Relaxed structures from a DFT study of an O vacancy holding one H in amorphous In-W-Zn oxide (In:W:Zn = 3:1:2)

They can include metastable forms and reference structures, such as a clean host or a free molecule. Learned potentials proposed many of the starting structures, and made any amorphous part.

A periodic cell (HIn30O94W10Zn20, charge +1), relaxed in r2SCAN:
155
Lattice="12.8307 0 0 0 12.8307 0 0 0 12.8307" pbc="T T T"
O 12.241 0.243 0.165
O 2.292 5.19 0.19
In 10.815 11.235 0.239
O 0.83 2.737 0.259
O 4.465 2.79 0.423
In 8.955 3.281 0.394
O 7.061 11.138 0.35
In 7.035 6.346 0.612
O 9.25 9.479 0.58
O 3.415 8.717 0.719
O 11.554 8.465 0.951
W 12.193 1.776 1.122
In 4.146 4.809 1.068
O 1.052 10.845 1.191
W 0.772 4.736 1.27
In 2.68 1.786 1.375
O 7.741 1.823 1.445
O 6.685 8.54 1.361
O 8.91 6.916 1.544
Zn 5.809 1.937 1.647
In 0.816 8.755 1.567
In 8.658 12.726 1.888
O 6.217 4.786 2.004
W 10.19 7.96 2.123
O 10.438 11.605 2.176
O 0.88 1.038 2.272
O 2.287 3.711 2.269
O 12.44 3.672 2.306
O 0.811 6.164 2.34
O 9.444 3.89 2.381
Zn 4.072 8.163 2.442
O 11.06 1.489 2.458
O 4.2 1.159 2.645
O 4.063 6.212 2.68
Zn 6.766 9.761 3.023
O 7.327 11.572 2.984
In 0.627 11.868 2.999
O 11.052 6.777 3.189
O 2.128 8.375 3.186
Zn 10.915 4.643 3.309
O 9.506 9.066 3.31
O 12.485 9.772 3.311
In 8.271 2.701 3.627
O 4.877 9.445 3.564
O 6.158 2.27 3.673
W 6.038 5.279 3.797
O 8.971 0.696 3.929
Zn 10.772 10.715 3.914
Zn 1.465 3.017 3.988
In 2.343 6.447 4.005
O 6.363 7.003 4.022
Zn 3.953 10.964 4.295
O 2.1 11.172 4.3
O 7.517 4.587 4.444
O 12.097 12.338 4.543
In 10.982 1.3 4.646
W 4.728 1.387 4.555
H 0.033 2.368 4.683
O 4.761 4.57 4.815
In 1.078 9.371 4.797
O 5.068 12.486 4.768
O 2.932 1.821 4.902
In 7.924 11.856 4.94
O 1.93 4.687 5.022
O 7.107 9.691 5.031
Zn 11.496 7.087 5.123
O 11.438 5.067 5.173
O 9.583 2.842 5.351
In 5.435 8.377 5.406
O 3.697 7.166 5.637
O 0.661 7.327 5.563
O 9.715 10.841 5.561
O 5.357 1.931 6.147
In 8.693 9 6.154
O 4.355 10.068 6.276
In 0.36 5.073 6.374
O 10.507 8.097 6.353
Zn 10.141 4.427 6.528
Zn 2.025 2.073 6.647
In 3.655 5.27 6.569
O 0.312 10.099 6.559
In 12.4 12.042 6.644
O 10.957 0.805 6.788
O 6.897 7.543 6.815
O 7.976 12.779 6.78
In 8.887 1.764 7.083
O 8.472 5.247 7.085
O 0.625 3.288 7.426
Zn 11.589 9.275 7.439
O 0.906 0.642 7.501
O 3.402 3.36 7.52
Zn 1.445 7.693 7.471
O 5.648 5.116 7.623
O 1.897 5.807 7.704
O 11.528 5.618 7.83
In 5.453 2.998 7.965
W 7.249 6.15 7.999
O 8.172 9.879 7.984
W 3.863 10.23 7.995
O 10.196 3.113 8.098
In 9.189 11.648 8.095
O 2.554 9.065 8.249
O 11.221 11.035 8.281
O 3.382 11.905 8.274
In 12.024 2.018 8.381
O 7.414 2.49 8.377
O 12.555 7.971 8.63
O 8.535 7.266 8.943
Zn 2.083 0.254 9.005
O 5.244 9.879 9.042
In 1.964 3.909 9.112
O 5.966 7.067 9.344
W 11.782 6.48 9.395
Zn 9.036 3.726 9.51
In 7.117 8.863 9.471
O 7.534 5.035 9.673
O 8.573 12.814 9.703
O 11.333 0.744 9.856
O 2.695 1.928 9.881
Zn 11.98 11.762 9.963
O 5.345 3.241 10.131
O 0.413 5.817 10.143
O 0.189 3.056 10.158
O 10.553 5.066 10.248
Zn 7.059 2.12 10.298
O 3.156 5.109 10.325
In 5.258 5.396 10.422
O 0.918 12.526 10.434
O 10.842 7.551 10.643
O 3.457 7.852 10.749
Zn 9.847 0.995 10.936
In 8.919 6.324 10.869
O 7.88 10.112 10.964
O 6.012 0.756 11.24
Zn 1.103 1.653 11.176
O 8.753 2.588 11.165
In 4.223 1.805 11.32
In 7.486 12.172 11.333
Zn 11.804 3.949 11.363
In 2.004 6.479 11.408
O 3.034 10.66 11.399
O 11.989 10.549 11.558
O 7.682 7.736 11.835
Zn 12.056 8.599 11.758
O 5.593 9.375 11.842
W 3.852 9.156 11.887
In 1.393 11.735 12.242
O 1.004 8.076 12.345
O 2.617 0.712 12.417
O 8.344 5.087 12.463
O 5.239 5.912 12.465
O 9.284 12.643 12.545
O 11.028 2.725 12.803
O 12.469 5.18 12.794
W 7.555 9.439 12.795

A periodic cell (HIn30O94W10Zn20, charge +1), relaxed in HSE06:
155
Lattice="12.8307 0 0 0 12.8307 0 0 0 12.8307" pbc="T T T"
O 12.226 0.26 0.171
O 2.303 5.209 0.206
In 10.781 11.262 0.223
O 0.836 2.731 0.254
O 7.05 11.107 0.348
O 4.469 2.806 0.423
In 8.963 3.276 0.392
O 9.243 9.466 0.547
In 7.05 6.324 0.589
O 3.416 8.732 0.727
O 11.549 8.448 0.967
W 12.198 1.781 1.122
In 4.154 4.824 1.063
O 1.077 10.877 1.185
W 0.789 4.721 1.28
In 2.694 1.794 1.377
O 7.74 1.827 1.437
O 6.7 8.534 1.354
O 8.911 6.904 1.528
In 0.806 8.804 1.554
Zn 5.809 1.951 1.659
In 8.628 12.731 1.889
O 6.204 4.81 2.003
W 10.184 7.939 2.112
O 10.394 11.613 2.148
O 0.898 1.033 2.249
O 2.291 3.704 2.256
O 12.447 3.66 2.292
O 9.449 3.865 2.381
O 0.813 6.113 2.367
O 11.097 1.484 2.464
Zn 4.05 8.164 2.457
O 4.199 1.191 2.656
O 4.06 6.205 2.693
Zn 6.761 9.767 3.035
O 7.321 11.583 3.006
In 0.656 11.889 3.005
O 11.031 6.775 3.195
O 2.093 8.363 3.17
Zn 10.923 4.64 3.301
O 9.506 9.055 3.268
O 12.503 9.812 3.28
In 8.271 2.701 3.627
O 4.878 9.43 3.583
O 6.173 2.24 3.692
W 6.023 5.29 3.792
O 8.982 0.704 3.916
Zn 10.784 10.729 3.871
Zn 1.484 3.031 3.989
In 2.338 6.461 4.018
O 6.36 6.997 4.044
Zn 3.957 10.953 4.306
O 2.103 11.148 4.285
O 7.496 4.586 4.411
O 12.114 12.359 4.531
In 10.983 1.304 4.639
W 4.726 1.396 4.563
H 0.027 2.386 4.683
O 4.766 4.566 4.811
In 1.052 9.379 4.782
O 5.03 12.504 4.774
O 2.936 1.834 4.906
In 7.974 11.852 4.935
O 1.928 4.704 5.025
O 7.116 9.677 5.042
Zn 11.492 7.076 5.14
O 11.447 5.062 5.185
O 9.568 2.832 5.35
In 5.444 8.371 5.419
O 9.729 10.821 5.513
O 3.71 7.15 5.633
O 0.664 7.351 5.557
O 5.338 1.93 6.152
In 8.702 9.014 6.157
O 4.369 10.062 6.296
In 0.361 5.048 6.379
O 10.499 8.109 6.351
Zn 10.127 4.424 6.519
O 0.289 10.128 6.528
In 3.651 5.26 6.559
In 12.392 12.061 6.635
Zn 2.03 2.058 6.657
O 10.988 0.837 6.765
O 8.043 12.762 6.776
O 6.873 7.542 6.852
In 8.899 1.762 7.079
O 8.46 5.273 7.064
O 0.632 3.277 7.431
Zn 11.589 9.294 7.431
O 0.914 0.627 7.517
O 3.411 3.367 7.531
Zn 1.442 7.677 7.468
O 5.651 5.114 7.618
O 1.893 5.792 7.689
O 11.539 5.619 7.842
In 5.461 3.009 7.959
W 7.244 6.139 8.005
O 8.178 9.874 7.984
W 3.866 10.219 8.001
O 10.197 3.107 8.088
In 9.172 11.636 8.147
O 2.556 9.065 8.233
O 11.206 11.06 8.273
O 3.391 11.882 8.3
In 12.026 2.021 8.38
O 7.404 2.46 8.354
O 12.544 7.972 8.623
O 8.518 7.266 8.949
Zn 2.084 0.242 9.028
O 5.235 9.849 9.041
In 1.976 3.9 9.112
W 11.785 6.49 9.391
O 5.97 7.037 9.365
Zn 9.069 3.724 9.521
In 7.114 8.847 9.454
O 7.563 5.024 9.642
O 8.546 12.791 9.729
O 11.319 0.75 9.84
O 2.705 1.927 9.9
Zn 11.978 11.771 9.976
O 0.198 3.067 10.146
O 5.346 3.255 10.121
O 0.406 5.851 10.15
Zn 7.067 2.11 10.278
O 3.128 5.118 10.33
O 10.564 5.077 10.251
In 5.221 5.396 10.42
O 0.92 12.534 10.473
O 10.841 7.546 10.625
O 3.43 7.853 10.779
Zn 9.83 0.982 10.932
In 8.916 6.317 10.855
O 7.828 10.1 10.956
O 6.007 0.754 11.223
Zn 1.109 1.672 11.181
O 8.755 2.587 11.162
In 4.242 1.822 11.322
In 7.457 12.155 11.35
Zn 11.823 3.962 11.369
In 1.981 6.481 11.431
O 3.058 10.664 11.418
O 11.914 10.547 11.552
O 7.69 7.723 11.835
Zn 12.036 8.612 11.764
W 3.849 9.153 11.901
O 5.58 9.34 11.861
In 1.461 11.777 12.265
O 2.661 0.725 12.432
O 0.989 8.086 12.361
O 8.364 5.077 12.453
O 5.257 5.889 12.457
O 9.245 12.645 12.548
O 11.034 2.73 12.816
O 12.503 5.18 12.805
W 7.552 9.417 12.789

A periodic cell (HIn30O94W10Zn20, net moment 1 μB), relaxed in r2SCAN:
155
Lattice="12.8307 0 0 0 12.8307 0 0 0 12.8307" pbc="T T T"
O 12.494 0.519 0.004
O 2.259 5.442 0.134
O 0.987 2.989 0.34
O 7.223 11.19 0.29
In 9.094 3.329 0.352
In 11.283 11.406 0.371
O 4.503 2.862 0.527
In 7.017 6.39 0.572
O 9.247 9.375 0.562
O 3.28 8.685 0.756
O 11.535 8.346 0.896
O 0.566 10.774 0.98
In 4.077 5.01 1.078
W 12.294 1.956 1.22
W 0.795 4.869 1.244
O 7.922 1.797 1.34
Zn 6.077 2.155 1.29
O 6.748 8.504 1.334
In 2.717 2.002 1.416
O 8.989 6.769 1.357
In 0.762 8.714 1.468
In 8.638 12.549 1.724
O 6.133 4.887 1.972
W 10.143 7.89 2.05
O 2.478 4.013 2.187
O 10.433 11.545 2.173
O 0.927 1.221 2.273
O 12.455 3.775 2.282
O 11.066 1.473 2.353
O 9.408 3.873 2.365
O 0.861 6.295 2.36
Zn 4.029 8.296 2.486
O 4.042 6.346 2.804
O 7.361 11.418 2.914
Zn 6.979 9.555 3.037
O 10.954 6.683 3.141
O 2.058 8.675 3.178
O 9.279 8.927 3.207
O 6.026 2.068 3.276
Zn 10.861 4.627 3.31
O 3.454 1.744 3.49
In 8.202 2.57 3.5
O 12.129 9.245 3.456
O 4.999 9.421 3.61
O 8.946 0.566 3.798
W 5.921 5.261 3.777
Zn 10.765 10.665 3.836
Zn 2.847 3.518 4.036
In 2.243 6.73 4.091
O 2.439 11.599 4.144
In 1.364 0.582 4.243
O 6.417 6.908 4.169
O 7.342 4.404 4.308
Zn 4.205 10.996 4.349
In 0.963 10.142 4.371
O 12.539 12.02 4.648
O 4.632 4.402 4.747
Zn 11.712 7.706 4.696
O 5.447 12.5 4.739
In 10.712 1.105 4.81
W 5.012 1.4 4.784
H 12.3 1.907 4.761
In 7.864 11.79 4.874
O 11.317 4.735 5.147
O 2.012 4.815 5.072
O 7.162 9.633 5.08
O 9.223 2.64 5.388
O 0.594 7.162 5.436
In 5.504 8.346 5.476
O 9.744 10.85 5.472
O 3.734 7.187 5.665
O 6.195 2.147 5.884
O 3.634 1.426 5.993
In 0.194 5.126 6.192
O 10.597 8.084 6.207
In 8.765 8.954 6.164
O 4.399 10.073 6.264
Zn 9.941 4.276 6.381
O 0.564 9.9 6.441
Zn 1.926 2.071 6.729
In 3.566 5.362 6.657
O 7.964 12.73 6.699
In 12.623 11.918 6.769
O 10.937 0.446 6.861
O 8.272 5.161 6.853
In 8.108 1.914 7.046
O 6.885 7.562 6.982
Zn 1.326 7.873 7.163
O 0.411 3.297 7.317
Zn 11.632 9.249 7.292
O 3.158 3.509 7.629
O 1.674 5.891 7.618
O 0.897 0.635 7.709
O 5.512 5.069 7.684
O 11.286 5.61 7.828
In 9.419 11.773 7.872
O 9.931 2.897 7.953
W 7.165 5.952 8.002
O 8.454 9.916 7.975
W 3.892 10.037 7.995
In 11.844 1.927 8.164
O 2.74 8.713 8.199
O 11.422 10.931 8.25
O 3.125 11.568 8.342
In 4.895 2.788 8.463
O 12.527 7.964 8.543
O 6.816 2.171 8.607
O 8.567 7.146 8.892
In 1.6 4.193 8.992
O 5.329 9.796 9.013
Zn 2.217 0.229 9.148
W 11.657 6.553 9.292
In 7.273 8.821 9.301
O 7.719 4.828 9.456
O 6.076 6.955 9.462
O 3.53 1.529 9.595
Zn 9.359 3.68 9.558
O 8.766 12.753 9.614
O 11.495 0.748 9.888
Zn 12.062 11.635 9.961
O 0.213 3.046 10.137
O 0.267 5.802 10.073
O 2.947 5.186 10.23
O 10.552 5.042 10.333
Zn 7.065 2.524 10.528
O 5.296 3.487 10.51
In 4.971 5.592 10.509
O 10.734 7.559 10.563
O 1.028 12.452 10.558
In 8.832 6.255 10.816
O 3.518 7.823 10.774
Zn 9.903 0.918 10.913
O 7.784 10.1 10.9
Zn 0.194 1.347 11.006
O 8.908 2.584 11.142
In 7.627 12.22 11.243
In 1.843 6.599 11.289
Zn 11.935 4.088 11.377
O 11.636 10.513 11.42
In 4.342 1.694 11.479
O 3.064 10.651 11.467
O 6.294 0.963 11.587
Zn 11.896 8.653 11.721
O 7.695 7.734 11.788
W 3.838 9.128 11.95
O 5.553 9.404 12.009
O 0.911 8.182 12.193
O 8.12 4.974 12.35
O 5.138 6.132 12.526
In 1.629 11.879 12.468
O 9.481 12.622 12.515
O 2.996 0.594 12.749
W 7.601 9.442 12.736
O 11.172 2.871 12.798
O 12.477 5.371 12.811

A periodic cell (HIn30O94W10Zn20, net moment 1 μB), relaxed in HSE06:
155
Lattice="12.8307 0 0 0 12.8307 0 0 0 12.8307" pbc="T T T"
O 12.48 5.375 0.025
O 2.258 5.477 0.174
O 1.005 3.005 0.346
O 7.252 11.159 0.275
In 11.291 11.481 0.341
In 9.102 3.323 0.351
O 4.507 2.839 0.516
In 7.017 6.364 0.561
O 9.222 9.313 0.571
O 3.327 8.759 0.758
O 11.503 8.323 0.921
O 0.549 10.812 0.951
In 4.079 4.994 1.077
W 12.293 1.972 1.225
O 7.915 1.8 1.327
Zn 6.067 2.158 1.326
W 0.807 4.842 1.251
O 6.723 8.516 1.314
In 2.721 1.994 1.409
O 8.923 6.76 1.439
In 0.702 8.78 1.496
In 8.636 12.557 1.711
O 6.119 4.887 1.974
W 10.108 7.875 2.062
O 10.415 11.537 2.126
O 2.504 3.988 2.176
O 0.928 1.215 2.252
O 11.068 1.435 2.305
O 12.456 3.733 2.281
O 9.427 3.84 2.369
O 0.86 6.18 2.441
Zn 4.003 8.277 2.492
O 4.044 6.325 2.809
O 7.35 11.452 2.908
Zn 6.933 9.592 3.02
O 10.942 6.688 3.148
O 2.035 8.626 3.161
O 9.313 8.931 3.222
O 6.037 2.057 3.293
Zn 10.871 4.625 3.32
O 12.182 9.262 3.447
O 3.473 1.725 3.462
In 8.195 2.579 3.491
O 4.987 9.399 3.619
O 8.951 0.591 3.786
W 5.904 5.264 3.772
Zn 10.837 10.717 3.8
Zn 2.855 3.507 4.024
In 2.243 6.698 4.105
O 2.446 11.558 4.108
In 1.366 0.525 4.192
O 6.408 6.895 4.178
O 7.323 4.41 4.283
Zn 4.218 10.99 4.345
In 1.001 10.104 4.411
O 12.571 11.982 4.648
H 12.245 1.897 4.719
O 4.635 4.393 4.74
Zn 11.736 7.711 4.683
O 5.42 12.511 4.75
In 10.662 1.147 4.85
W 4.998 1.403 4.779
In 7.885 11.81 4.851
O 2.017 4.784 5.095
O 7.168 9.631 5.066
O 11.315 4.723 5.171
O 9.178 2.655 5.396
O 0.605 7.145 5.45
O 9.757 10.893 5.412
In 5.511 8.332 5.472
O 3.742 7.155 5.658
O 6.17 2.129 5.882
O 3.606 1.467 5.956
In 8.816 9.024 6.093
In 0.197 5.108 6.196
O 10.618 8.136 6.182
O 4.408 10.052 6.262
Zn 9.908 4.296 6.385
O 0.585 9.912 6.458
In 3.565 5.341 6.661
O 7.999 12.748 6.672
Zn 1.919 2.078 6.764
In 12.624 11.928 6.754
O 10.945 0.455 6.856
O 8.241 5.192 6.871
In 8.078 1.926 7.041
O 6.82 7.564 7.017
Zn 1.335 7.841 7.19
O 0.402 3.296 7.34
Zn 11.661 9.253 7.313
O 1.675 5.867 7.621
O 0.901 0.623 7.701
O 3.156 3.509 7.678
O 5.499 5.074 7.684
O 9.921 2.897 7.948
O 11.302 5.644 7.857
O 8.473 9.928 7.923
In 9.419 11.786 7.869
W 7.127 5.969 8.011
W 3.914 10.02 7.985
In 11.832 1.933 8.15
O 2.772 8.703 8.19
O 11.422 10.959 8.23
O 3.151 11.542 8.332
In 4.874 2.762 8.499
O 6.798 2.176 8.59
O 12.541 7.972 8.567
O 8.534 7.164 8.897
In 1.602 4.22 9.021
O 5.355 9.792 8.985
Zn 2.226 0.195 9.142
W 11.675 6.566 9.317
In 7.292 8.839 9.252
O 7.716 4.844 9.454
O 6.065 6.928 9.489
O 3.553 1.48 9.611
Zn 9.354 3.704 9.552
O 8.766 12.726 9.612
O 11.494 0.774 9.873
Zn 12.058 11.646 9.954
O 0.28 5.838 10.11
O 0.238 3.078 10.159
O 10.559 5.064 10.333
O 2.939 5.223 10.26
Zn 7.065 2.477 10.516
O 5.287 3.46 10.518
In 4.969 5.558 10.517
O 10.736 7.57 10.551
O 1.023 12.457 10.554
In 8.816 6.255 10.795
O 3.482 7.879 10.81
Zn 9.889 0.929 10.89
O 7.798 10.062 10.888
Zn 0.194 1.363 10.991
O 8.905 2.595 11.133
In 7.646 12.173 11.236
In 1.848 6.633 11.338
Zn 11.941 4.112 11.39
O 11.617 10.533 11.421
O 6.298 0.9 11.532
In 4.363 1.646 11.488
O 3.088 10.7 11.478
Zn 11.875 8.675 11.75
O 7.693 7.706 11.805
W 3.855 9.181 11.955
O 5.569 9.421 11.976
O 0.887 8.189 12.252
O 8.173 4.986 12.363
O 5.149 6.083 12.525
In 1.63 11.901 12.456
O 9.473 12.637 12.502
W 7.598 9.409 12.727
O 3.003 0.59 12.755
O 12.51 0.552 12.816
O 11.178 2.878 12.801

A periodic cell (HIn30O94W10Zn20, charge -1), relaxed in r2SCAN:
155
Lattice="12.8307 0 0 0 12.8307 0 0 0 12.8307" pbc="T T T"
O 12.551 0.502 0.032
O 12.492 5.349 0.021
O 2.268 5.429 0.188
O 7.179 11.186 0.293
O 1.025 2.981 0.382
In 9.114 3.308 0.356
In 11.301 11.389 0.377
O 4.506 2.862 0.494
In 6.992 6.381 0.544
O 9.214 9.372 0.566
O 3.279 8.679 0.752
O 11.518 8.373 0.902
O 0.575 10.762 0.983
Zn 6.142 2.111 1.134
In 4.087 4.985 1.112
O 7.982 1.746 1.274
W 12.337 1.929 1.261
W 0.806 4.834 1.286
O 8.963 6.77 1.341
O 6.715 8.5 1.328
In 2.765 1.982 1.468
In 0.748 8.709 1.493
In 8.688 12.567 1.748
O 6.141 4.941 1.971
W 10.117 7.888 2.035
O 10.457 11.517 2.181
O 11.072 1.406 2.327
O 12.449 3.747 2.312
O 2.504 3.97 2.259
O 0.958 1.238 2.35
O 9.411 3.828 2.382
O 0.865 6.26 2.404
Zn 4.029 8.302 2.486
O 4.024 6.362 2.803
O 7.439 11.385 2.911
Zn 6.975 9.547 3.049
O 6.063 2.191 3.091
O 10.951 6.685 3.101
O 2.05 8.698 3.184
O 9.262 8.907 3.214
Zn 10.835 4.604 3.34
O 12.13 9.246 3.479
O 3.591 1.702 3.558
In 8.172 2.573 3.572
O 4.991 9.44 3.606
O 8.965 0.568 3.821
W 5.944 5.279 3.781
Zn 10.726 10.622 3.842
Zn 2.819 3.443 4.137
In 2.251 6.751 4.102
O 6.382 6.948 4.162
O 2.426 11.645 4.174
O 7.413 4.51 4.3
Zn 4.181 11.016 4.32
In 1.42 0.697 4.406
In 0.939 10.211 4.362
O 5.477 12.488 4.608
W 5.186 1.42 4.683
H 12.196 2.081 4.726
O 4.673 4.389 4.744
Zn 11.697 7.664 4.694
O 12.535 12.111 4.674
In 10.759 1.101 4.789
In 7.884 11.788 4.883
O 2.023 4.847 5.087
O 7.154 9.633 5.094
O 11.299 4.909 5.151
O 6.706 2.047 5.435
O 9.353 2.688 5.382
O 0.598 7.191 5.447
In 5.488 8.36 5.487
O 9.747 10.817 5.488
O 3.728 7.196 5.687
O 4.257 1.635 6.222
In 0.197 5.157 6.201
O 10.584 8.077 6.204
In 8.742 8.934 6.193
O 4.393 10.095 6.26
Zn 9.961 4.314 6.387
O 0.537 9.94 6.436
Zn 1.792 2.138 6.572
In 3.545 5.355 6.669
O 7.957 12.687 6.729
In 12.581 11.944 6.783
O 10.883 0.455 6.881
O 8.275 5.173 6.872
In 8.203 1.886 7.003
O 6.879 7.569 6.992
Zn 1.318 7.886 7.168
O 0.314 3.354 7.35
Zn 11.625 9.255 7.268
O 3.045 3.488 7.614
O 5.499 5.08 7.617
O 1.663 5.914 7.641
O 0.83 0.674 7.738
O 11.246 5.639 7.857
In 9.396 11.75 7.911
O 9.919 2.919 7.978
W 7.131 5.936 7.999
O 8.44 9.891 8.006
W 3.88 10.055 7.987
In 11.808 1.927 8.183
O 2.722 8.739 8.192
In 4.787 2.569 8.29
O 11.4 10.924 8.264
O 3.105 11.584 8.318
O 6.774 2.165 8.458
O 12.512 7.981 8.554
O 8.535 7.135 8.915
In 1.558 4.19 8.998
O 5.311 9.806 9.013
Zn 2.143 0.219 9.124
W 11.646 6.573 9.311
In 7.241 8.798 9.324
O 7.678 4.812 9.464
O 6.025 6.925 9.454
O 3.514 1.435 9.581
Zn 9.346 3.695 9.581
O 8.731 12.761 9.632
O 11.472 0.74 9.912
Zn 12.049 11.628 9.969
O 0.252 5.811 10.093
O 0.204 3.043 10.178
O 2.916 5.146 10.262
Zn 7.035 2.49 10.389
O 5.25 3.409 10.386
O 10.546 5.043 10.365
In 4.962 5.495 10.476
O 10.716 7.568 10.58
O 1.007 12.438 10.572
In 8.815 6.245 10.823
O 3.466 7.822 10.766
Zn 9.882 0.92 10.933
O 7.762 10.102 10.906
Zn 0.175 1.337 11.022
O 8.862 2.572 11.125
In 1.838 6.561 11.331
In 7.616 12.225 11.274
Zn 11.924 4.084 11.411
O 11.638 10.496 11.424
In 4.314 1.71 11.451
O 3.049 10.651 11.467
O 6.279 0.98 11.586
Zn 11.901 8.642 11.733
O 7.669 7.732 11.779
W 3.813 9.118 11.939
O 5.533 9.377 11.982
O 0.901 8.15 12.226
O 8.134 4.963 12.361
O 5.124 6.061 12.49
In 1.635 11.89 12.483
O 9.499 12.582 12.515
W 7.569 9.444 12.74
O 3.012 0.592 12.775
O 11.198 2.835 12.815

A periodic cell (HIn30O94W10Zn20, charge -1), relaxed in HSE06:
155
Lattice="12.8307 0 0 0 12.8307 0 0 0 12.8307" pbc="T T T"
O 12.563 0.533 0.024
O 12.494 5.354 0.057
O 2.268 5.454 0.209
O 7.207 11.149 0.268
In 11.305 11.461 0.348
O 1.039 2.993 0.387
In 9.12 3.295 0.354
O 4.509 2.838 0.488
In 6.998 6.348 0.539
O 9.191 9.31 0.578
O 3.326 8.743 0.75
O 11.487 8.345 0.927
O 0.557 10.794 0.952
In 4.087 4.976 1.106
O 7.964 1.747 1.247
Zn 6.127 2.137 1.196
W 12.336 1.947 1.272
W 0.818 4.814 1.282
O 6.689 8.512 1.311
O 8.895 6.761 1.441
In 2.766 1.974 1.464
In 0.692 8.768 1.515
In 8.674 12.577 1.726
O 6.126 4.934 1.976
W 10.085 7.876 2.055
O 10.432 11.52 2.132
O 2.53 3.95 2.242
O 0.961 1.238 2.337
O 11.083 1.38 2.297
O 12.452 3.717 2.306
O 9.42 3.796 2.388
O 0.872 6.161 2.465
Zn 4.005 8.289 2.493
O 4.027 6.344 2.806
O 7.417 11.424 2.899
Zn 6.921 9.591 3.027
O 6.084 2.181 3.13
O 10.941 6.693 3.121
O 2.031 8.658 3.167
O 9.301 8.921 3.232
Zn 10.842 4.607 3.343
O 3.615 1.701 3.55
O 12.183 9.274 3.466
In 8.166 2.588 3.575
O 4.972 9.429 3.618
O 8.963 0.595 3.803
W 5.928 5.285 3.778
Zn 10.815 10.702 3.814
Zn 2.836 3.45 4.116
In 2.252 6.725 4.112
O 6.37 6.94 4.169
O 2.43 11.63 4.159
O 7.392 4.519 4.287
Zn 4.194 11.024 4.328
In 1.406 0.669 4.385
In 0.98 10.187 4.395
O 5.474 12.503 4.634
W 5.171 1.422 4.707
H 12.165 2.056 4.687
O 4.675 4.389 4.739
Zn 11.725 7.695 4.683
O 12.548 12.068 4.666
In 10.709 1.138 4.825
In 7.901 11.809 4.855
O 2.03 4.825 5.106
O 7.158 9.635 5.074
O 11.308 4.858 5.171
O 9.306 2.697 5.397
O 9.757 10.863 5.429
O 6.659 2.061 5.475
O 0.606 7.172 5.455
In 5.495 8.352 5.485
O 3.734 7.173 5.678
In 8.789 9.002 6.117
O 4.211 1.623 6.216
In 0.202 5.136 6.201
O 10.603 8.126 6.181
O 4.405 10.083 6.262
Zn 9.934 4.329 6.397
O 0.553 9.948 6.447
Zn 1.775 2.12 6.584
In 3.544 5.343 6.673
O 7.994 12.708 6.696
In 12.581 11.947 6.765
O 10.898 0.464 6.868
O 8.255 5.21 6.889
In 8.173 1.899 7.011
O 6.833 7.589 7.027
Zn 1.325 7.852 7.19
Zn 11.651 9.257 7.295
O 0.315 3.345 7.369
O 3.055 3.488 7.646
O 5.496 5.11 7.596
O 1.662 5.888 7.64
O 0.826 0.652 7.736
O 11.259 5.665 7.88
O 8.461 9.906 7.948
In 9.4 11.763 7.895
O 9.91 2.91 7.978
W 7.102 5.96 8.005
W 3.9 10.04 7.98
In 11.803 1.927 8.171
O 2.753 8.727 8.178
O 11.399 10.95 8.245
In 4.759 2.524 8.319
O 3.127 11.557 8.319
O 6.746 2.159 8.447
O 12.526 7.982 8.574
O 8.51 7.156 8.923
In 1.571 4.202 9.018
O 5.334 9.8 8.989
Zn 2.141 0.183 9.122
W 11.664 6.577 9.332
In 7.261 8.819 9.263
O 7.676 4.83 9.459
O 6.019 6.894 9.479
O 3.513 1.396 9.603
Zn 9.338 3.713 9.576
O 8.735 12.73 9.621
O 11.471 0.764 9.9
Zn 12.039 11.637 9.966
O 0.266 5.838 10.121
O 0.233 3.068 10.198
O 2.916 5.189 10.272
Zn 7.028 2.435 10.379
O 5.235 3.375 10.392
O 10.554 5.059 10.361
In 4.965 5.454 10.479
O 10.723 7.572 10.569
O 0.997 12.439 10.576
In 8.801 6.243 10.802
O 3.431 7.882 10.795
Zn 9.862 0.927 10.906
O 7.78 10.053 10.89
Zn 0.171 1.351 11.014
O 8.854 2.577 11.113
In 7.631 12.168 11.251
Zn 11.93 4.1 11.419
In 1.846 6.594 11.363
O 11.614 10.512 11.426
O 6.274 0.897 11.495
In 4.337 1.656 11.459
O 3.081 10.702 11.485
O 7.671 7.697 11.805
Zn 11.88 8.66 11.763
W 3.833 9.168 11.943
O 5.55 9.385 11.949
O 0.879 8.151 12.279
O 8.194 4.973 12.375
O 5.144 6.008 12.487
In 1.637 11.909 12.477
O 9.487 12.594 12.497
W 7.568 9.405 12.73
O 3.019 0.586 12.788
O 11.201 2.841 12.822
